Pd3CoFe4 (space group P4/mmm, tetragonal) | PBEsol+DMFT | largest lasting magnetic moment of any d shell in the paramagnetic regime 2.730 Bohr magnetons | largest instantaneous d-shell magnetic moment 2.890 Bohr magnetons